Calculated properties

β-trisilicon tetranitride, antisite N on the Si sublattice (N_Si), charge +2, spin 1/2, about Cs symmetry, nucleus: N with 3 N at 1.33 to 1.35 Å, part of the defect, 2.58 Å from the atom with the most spin
functional: PBEsol on HSE06 geometries
isotropic ¹⁴N hfcc: -0.13 MHz
axial part b of the ¹⁴N hyperfine interaction (A∥ = a_iso + 2b): 0.19 MHz
CQ(¹⁴N): -1.61 MHz
net spin within the atom's Voronoi cell: -0.001 electrons